First-principles data

* NaCe(CO3)2 (Pmc21): DFT-r2SCAN ρ_calc 4.00 g/cm³, E_coh per atom 6.02 eV per atom
* Lu2TaO4(AsO4) (P2/c): DFT-r2SCAN ρ_calc 8.69 g/cm³, energy relative to competing phases 14 meV atom⁻¹, E_coh per atom 6.51 eV per atom
* cubic NaCaAs (F-43m, No. 216), wavelength: 2090: crystal optics for second-harmonic generation (r2SCAN+rVV10's bands, shifted to HSE06's gap) birefringence value (Δn) at λ = 2090 nm 0.000
* EuCuO2 (R-3m): DFT-r2SCAN shear modulus 27 GPa, Young's modulus 76 GPa
* tetragonal Tl4GdTe3 (I4/mcm, No. 140): r2SCAN+rVV10 (remark: the magnetic order is undecided) magnetic moment 0.9 Bohr magnetons per atom
* tetragonal UNI (P4/nmm, No. 129): r2SCAN+rVV10 (remark: the magnetic order is undecided) highest magnetic moment on any atom 1.61 μB, saturation magnetic polarisation J_s 0.32 T, energy by which FM order is favored over the best competing order 0.0 meV per magnetic atom
* monoclinic Mn3Ga4Si3N10 (C2, No. 5): DFT-r2SCAN highest magnetic moment on any atom 3.78 μB, saturation magnetic polarisation J_s 0.00 T, energy by which FM order is favored over the best competing order -296 meV per magnetic atom
* Heusler Co2HfSn (Fm-3m): DFT-r2SCAN highest magnetic moment on any atom 1.23 μB, saturation magnetic polarisation J_s 0.39 T, absolute value of the spin polarization at E_F 100 %, energy by which FM order is favored over the best competing order 126 meV per magnetic atom [experiment: saturation moment per atom 0.388 μB (at 4.2 or 5 K)]